First-principles data

Calculations on Bi2Te3-type In₂Te₃ with TASK yield a calculated energy band gap of 0.0 eV. Measurements on In2Te3 (F-43m) find a band gap of 1.0 eV (298 K). Calculations on Ge1 O5 Ti1 Zn1 (space group C2/c) with HSE06 yield a calculated E_g (direct) of 4.588 eV. Calculations on Hg5 S1 Te4 (space group Imm2) with PET-OMAD-S (machine-learned potential) yield an E_f of -0.1 eV per atom. With r2SCAN, we obtain for Cs1 H8 Pd2 Rb3 (space group P-4) (4 GPa) a calculated energy band gap of 3.3 eV. Calculations on Co1 Si2 V5 (space group P-4m2) (+1.2% uniaxial strain parallel to [110]) with PBEsol yield an atomic volume of 12 Å³ per atom. Calculations on Ba3ZnP2O (space group P4/mmm) with HSE06 yield a calculated E_g (direct) of 1.240 eV and a directional harmonic mean hole mass ⟨1/m_h*⟩⁻¹ of 0.376 m_e. Calculations on Al1 La12 Pb3 (space group P4/mmm) with r²SCAN+SOC yield an electronic density of states near the Fermi level (within about 0.4 eV) of 1.172 states/eV per atom. Calculations on Co1 Zn5 Zr1 (space group P4/mmm) with LAK yield an electronic density of states near the Fermi level (within about 0.2 eV) of 0.533 states/eV per atom. Calculations on Ca2AgBiS4 (space group P2/m) with PET-MAD-S 1.6 (machine-learned potential) (remark: without LO-TO splitting) yield a highest-frequency Γ mode without LO–TO splitting of 278 cm-1. With optB86b-vdW, we obtain for N1 Nb1 Ti1 (space group P4/nmm) (with the lattice vectors of ZrNbN) a calculated energy band gap of 0.0 eV. Calculations on Co1 O1 Sc2 (space group R-3m) with RPA@r²SCAN yield an E_f of -1.5 eV per atom. Calculations on As1 Ga1 In3 P3 (space group Cm) with PBEsol yield a median of the optical transition energies of 3.667 eV. Calculations on B3 Ca5 F1 O9 (space group Cm) (+6.75% shear deformation between [100] and [010]) with LDA yield a conduction-band effective mass of 0.56 m_e. With SG4, we obtain for AuTaF6 (space group P42/mcm) (remark: doubtful) a directional harmonic mean hole mass ⟨1/m_h*⟩⁻¹ of 2.319 m_e. Calculations on Fe1 Ni4 Pt1 (space group Cmmm) with r2SCAN yield an atomic volume of 12 Å³ per atom. With rVV10, we obtain for C₁₈H₈N₄O₂ (space group C2/m) (4 GPa) a directional harmonic mean hole mass ⟨1/m_h*⟩⁻¹ of 1.601 m_e. With G0W0+BSE, we obtain for CS2 (space group Pbcn) a lowest direct exciton binding energy of 2.852 eV and a n_BSE(589 nm) of 1.764. Calculations on CoPtPd2 (space group I-4m2) with EAM (force field) yield an atomic volume of 14 Å³ per atom. Calculations on Al1 Ga7 Se5 Te3 (space group P3m1) (-1.5% (0001) biaxial strain) with r²SCAN+D3(BJ) yield a conduction-band effective mass of 0.55 m_e. Calculations on Ba1 Se1 Sr3 Te3 (space group Amm2) (+1% (010) biaxial strain) with GLLB-SC (remark: doubtful) yield a conduction-band effective mass of 0.39 m_e. Calculations on Pt1 Sn4 (space group Ccce) (+1% uniaxial strain parallel to [100]) with MS-PBEl yield an electronic density of states near the Fermi level (within about 0.2 eV) of 0.307 states/eV per atom. Calculations on As3 La2 Pd4 Sb1 (space group P-4m2) with HSE12s yield a calculated energy band gap of 0.0 eV. Calculations on Ba6 Bi3 S2 (space group I4/mmm) with r2SCAN yield a volumetric mass density of 5.130 g cm⁻³, an average nearest-neighbor distance of 3.155 Å, an a-axis length of 5.957 Å, a lattice parameter c of 27.64 Å and a mean S-site bond distance (CN = 5) of 3.001 Å. With HSE06, we obtain for P1 Re3 (space group I-4) a calculated energy band gap of 0.0 eV.